[HSE06 on r2SCAN geometries] a-In–Ga–Zn–O with cation ratio In:Ga:Zn = 3:1:1, In atom (neighbours O at 2.09, 2.10, 2.28 and 2.29 Å; H at 1.91 Å; nearest metal Ga at 3.19 Å; 1.91 Å from the defect) at an O vacancy holding one H (charge +1; as H on metal; the missing O was bonded to 4 In; nearest metals In at 2.1 Å, In at 2.2 Å, In at 2.6 Å, In at 2.6 Å and In at 3.7 Å) (remark: such values missed their lab check, which had only other elements; a learned potential made the glass): quadrupole coupling C_Q of ¹¹⁵In = -298 MHz, field-gradient asymmetry η = 0.74
[LAK on r2SCAN geometries] amorphous In-Zn-O with In:Zn = 2:1, In atom (with a share of the trapped electrons; neighbours O at 2.14, 2.19, 2.24 and 2.38 Å; nearest metal Zn at 2.84 Å; 1.81 Å from the defect) at an O vacancy holding one H (charge -1; as H on metal; the missing O was bonded to 2 In and 2 Zn; nearest metals Zn at 1.8 Å, In at 1.8 Å, Zn at 2.3 Å, In at 2.3 Å and Zn at 3.3 Å) (remark: such values missed their lab check, which had only other elements; a learned potential made the glass; the structure isn't a minimum in HSE06; it may ionize in a larger cell; metals trap two of the electrons, and in HSE06 such forms are almost never as stable as charge +1): quadrupole coupling C_Q of ¹¹⁵In = 287 MHz, field-gradient asymmetry η = 0.31
[HSE06 on r2SCAN geometries] a-In–Ga–Zn–O with cation ratio In:Ga:Zn = 3:2:1, In atom (bonded to 5 O; 2.62 Å from the defect) at interstitial H (charge +1; as a hydroxyl; nearest metals Zn at 2.3 Å, In at 2.4 Å, In at 2.6 Å, In at 2.7 Å and In at 3.5 Å) (remark: such values missed their lab check, which had only other elements; a learned potential made the glass): quadrupole coupling C_Q of ¹¹⁵In = 204 MHz
[LAK on r2SCAN geometries] amorphous In-Ga-O with In:Ga = 2:1, In atom (bonded to 4 O at 2.03 to 2.13 Å), melt-quench model no. 7, without defects (remark: such values missed their lab check, which had only other elements; a learned potential made the glass): quadrupole coupling C_Q of ¹¹⁵In = -163 MHz